Computed values

Calculations on Sn3Si5 (I-42m) with DFT (r2SCAN) yield a lowest zone-center optical phonon frequency (negative if imaginary) of 81.69 cm⁻¹.